DFT results

KTi3Si2O(PO4)6 (space group P-31c) was studied in r2SCAN+U, where its μ$_{0M}$ equals 0.023 T and its spin polarization P at the Fermi energy equals 100 %. Within r2SCAN shifted to the HSE06 gap, MnPuO4(OH)2 (space group Cm) is found to have a static refractive index n(0) of 2.52, a high-frequency dielectric constant of 6.35, a refractive index n (λ = 589 nm) of 2.94, a long-wavelength Δn of 0.100, a birefringence at 589 nm of 0.289 and a photon energy at which the direct absorption coefficient reaches 1 μm⁻¹ of 1.94 eV. Within HSE06, RbNaInBr$_3$ (space group P2$_1$/m, monoclinic) is found to have a computed minimum direct band gap of 3.74 eV and a computed band gap including spin-orbit coupling of 3.66 eV. NaSn$_2$SbCl$_8$ (space group P2/m, monoclinic) was studied in r2SCAN+rVV10, where its zz component of the Na electric-field-gradient tensor in its principal axis system equals 0.51 ×10²¹ V/m², its η$_Q$(Na) equals 0.72, its Na NQCC (absolute value) equals 1.28 MHz, its highest pure quadrupole resonance frequency of sodium equals 0.694 MHz, its zz component of the Sn electric-field-gradient tensor in its principal axis system equals -4.08 ×10²¹ V/m² and its η$_Q$(Sn) equals 0.33.